{"compound": "Sc₂GeTe₄", "space_group": "C2/m, no. 12", "method": "r²SCAN", "incompressibility [GPa]": 41}